First-principles data

* CH2(ads) on clean Rh(111), not dissociated, surface concentration 1.01E14 cm-2: r2SCAN+rVV10 (remark: at best metastable, as a reacted form is lower in r2SCAN+rVV10) d_min(C_ads-Rh_surf) 2.00 Å, d_min(H_ads-Rh_surf) 1.78 Å, maximum change in C–H bond length upon adsorption 0.128 Å